Simulation summary

the Ag-decorated Σ7(321)/[1̄11] STGB in bcc-Mo (substitutional at Mo site, 2.69 solute atoms/nm²) was studied in r2SCAN + Landauer transport (remark: this method missed its lab check on pure metals' clean boundaries; the solute changed the boundary's structure; may not be converged), where its increase in resistance-area product over the clean boundary equals 0.122 fΩ m², its specific resistance (resistance × area) equals 0.888 fΩ m², its mean probability of electron backscattering at the interface equals 51.4 % and its G/A (Landauer) equals 0.5788 ×10¹⁵ S/m².
Mo at the Σ3(112)[11̄0] symmetric tilt GB in fcc Cu (substitutional at Cu site, 1.6 solute atoms/nm²) was studied in r2SCAN + Landauer transport (remark: this method missed its lab check on pure metals' clean boundaries; what a magnetic solute adds depends strongly on the functional; the functionals differ on the solute's moment; may not be converged), where its increase in resistance-area product over the clean boundary equals 0.45 fΩ m², its specific resistance (resistance × area) equals 0.555 fΩ m², its mean probability of electron backscattering at the interface equals 38.4 % and its G/A (Landauer) equals 0.6928 ×10¹⁵ S/m².
Within LAK + Landauer transport, Mo at the Σ3(111)[11̄0] symmetric tilt CTB of fcc Rh (substitutional at Rh site, 5.33 solute atoms/nm²) (remark: the same calculation in r2SCAN missed its lab check on pure metals' clean boundaries; may not be converged) is found to have an increase in resistance-area product over the clean boundary of 0.252 fΩ m², a specific resistance (resistance × area) of 0.319 fΩ m², a mean probability of electron backscattering at the interface of 41.6 % and a G/A (Landauer) of 1.303 ×10¹⁵ S/m².
zinc substituting for Al at the (211) twin boundary in θ-CuAl₂ (solute coverage 2.71 atoms/nm²) was studied in LAK + Landauer transport (remark: the same calculation in r2SCAN missed its lab check on pure metals' clean boundaries; may include another fault beside the boundary; may not be converged), where its increase in resistance-area product over the clean boundary equals 0.079 fΩ m², its specific resistance (resistance × area) equals 1.03 fΩ m², its mean probability of electron backscattering at the interface equals 48.9 % and its G/A (Landauer) equals 0.4765 ×10¹⁵ S/m².
P at the Σ5 symmetric tilt GB in bcc W with boundary plane (310) and tilt axis [001] (interstitial solute, areal density 6.3 nm⁻²) was studied in PBEsol with spin–orbit coupling + Landauer transport (remark: the same calculation in r2SCAN missed its lab check on pure metals' clean boundaries; the solute changed the boundary's structure; may not be converged), where its increase in resistance-area product over the clean boundary equals 0.49 fΩ m², its specific resistance (resistance × area) equals 1.73 fΩ m², its mean probability of electron backscattering at the interface equals 58.2 % and its G/A (Landauer) equals 0.3368 ×10¹⁵ S/m².